monoclinic Y4FeAg (C2/c) | DFT-r2SCAN | Y 4d projected DOS at the Fermi level (states/eV per Y atom) 0.92 | Fe 3d projected DOS at the Fermi level (states/eV per Fe atom) 0.94 | Ag 4d projected DOS at the Fermi level (states/eV per Ag atom) 0.058
monoclinic Y2Si2O7 (P2_1/m) | GW (G0W0 from r2SCAN) | calculated VBM–CBM gap 8.16 eV